B substituting for Si at the coincidence interface of tetragonal MoSi2(110) with N-terminated TiN(111), one solute atom per 0.71 nm², matched at 4:9 surface cells, rotated by 0.1°, TiN strained by 0.9% and 0.6%
functional: RPBE
remark: not checked against measurements; an idealized interface, with no sites tried inside the TiN; the solute relaxes over 1 Å off that site
solute segregation energy to the energetically preferred site from a substitutional site in bulk MoSi2 (negative if bound): -0.94 eV

InGaZnO4 in non-crystalline form, reaction In-O + HCl → In-Cl + H-O of one molecule with one In-O bond, at one typical 2.2 Å bond of the attacked InO5 unit, leaving-group O attached to 2 Zn and 2 In, its other bonds at 103°, 104° and 105° to this one
functional: rev-vdW-DF2 on r²SCAN+rVV10 geometries
remark: the same calculation in r2SCAN+rVV10 missed its lab check on reaction energies; a learned potential made the glass; other bonds change too; the search is unsure in glasses with a metal; the molecule falls apart with no barrier
energy of reaction from the separated gas molecule and glass, negative when energetically favored: 1.05 eV